Computed values

compound, system, theory, remark, result
the reaction Ti(CH3CH(CH3)O)2* + H* → Ti(CH3CH(CH3)O)* + CH3CH(CH3)OH* on Si-terminated C49-TiSi2(021) (axes a < c < b), -, r2SCAN+rVV10//rev-vdW-DF2, this method puts whole depositions too far uphill; the surface itself rearranges, ΔE of reaction with adsorbates at infinite separation 1.30 eV
amorphous Al2O3 film surface with an areal OH density of 7.2/nm², "reaction OH* + BuPO3H2 → O2P(OH)Bu* + H2O (BuPO3H2 = butylphosphonic acid), 1.11 nm² cell", optB88-vdW//r2SCAN+rVV10, not checked against measurements; one patch of a glass that a learned potential made; the path is probably at a poor site; the slab has a lower form, "reaction energy between isolated reactants and isolated products, surface annealed -1.15 eV"
reaction Ru(cyclo[CCHCHCHCHCH])(chd)* → Ru(chd)* + cyclo[CCHCHCHCHCH]* on Al-terminated RuAl(100), "chd: 1,3-cyclohexadiene", optB88-vdW//rev-vdW-DF2, this method puts whole depositions too far uphill, ΔE of reaction with adsorbates at infinite separation 0.17 eV
fluorinated β-Ga2O3 (010) surface with an F coverage of 11.6 nm⁻², "ligand transfer F* + SiCl4 → Cl* + SiFCl3, which hands Cl to a top Ga atom (originally bonded to 3 F and 2 O; already with 2 Cl in place of as many F), 1.37 nm² cell", HSE06-D3(BJ)//r2SCAN+rVV10, "not checked against measurements; other bonds change too; the surface is metastable, as it has a lower form", "ΔE_r from isolated reactants to desorbed products -0.47 eV; ΔE_rxn (separated reactants → adsorbed products, before desorption) -0.91 eV; ΔE_des of the gaseous product 0.43 eV"
the reaction CHCHC* + O* → CCHC* + OH* on Ru(0001), -, RPBE//rev-vdW-DF2, not checked against measurements, ΔE of reaction with adsorbates at infinite separation 0.81 eV
reaction cyclo[CH2CH2CH2CHCH]* → cyclo[CH2CH2CHCHCH]* + H* on Mo/Si-terminated tetragonal MoSi2(110), -, optB88-vdW//rev-vdW-DF2, not checked against measurements, ΔE of reaction with adsorbates at infinite separation 0.21 eV
"amorphous SiO2 with 4.1 OH per nm², carrying the product of O-H* + Mo(NMe2)4 → O-Mo(NMe2)3* + HNMe2", "reaction Mo(NMe2)3* + H2 → MoH(NMe2)2* + HNMe2, 1.45 nm² cell", r2SCAN+rVV10, not checked against measurements; one patch of a glass that a learned potential made; the slab has a lower form, energy of the adsorbed products relative to the separated reactants 0.08 eV
dissociation of adsorbed H2 into 2 H adatoms on Rh(111) with CH2CHCH2 preadsorbed at 2.0 nm⁻², 1.01 nm² cell, rev-vdW-DF2, not checked against measurements; it may split as it lands, ΔE of reaction with adsorbates at infinite separation -0.64 eV
hydroxylated monoclinic HfO2(-111) with 2.3×10¹⁴ cm⁻² terminal and 2.3×10¹⁴ cm⁻² bridging OH groups, "reaction O-H* + MoF6 → O-MoF5* + HF (first ligand exchange), 1.31 nm² cell", r2SCAN+rVV10, not checked against measurements, "energy change from the separated reactants to the separated products, at the energetically preferred site found -2.19 eV"
cyclo[CH(O)CHCHCHCH]_ad + O_ad → cyclo[CCHCH(O)CHCH]_ad + OH_ad on the (211) surface of Ir, -, r2SCAN+rVV10//rev-vdW-DF2, not checked against measurements, ΔE of reaction with adsorbates at infinite separation 0.70 eV
HCOOH + O → HCOO + OH reaction with all species adsorbed on Mo(110), -, RPBE//rev-vdW-DF2, not checked against measurements, ΔE of reaction with adsorbates at infinite separation 0.04 eV
surface dissociation step Al(C2H5)F2* + * → Al(C2H5)F* + F* on Al/Ni-terminated NiAl(110), -, optB88-vdW//rev-vdW-DF2, this method puts whole depositions too far uphill, ΔE of reaction with adsorbates at infinite separation 0.72 eV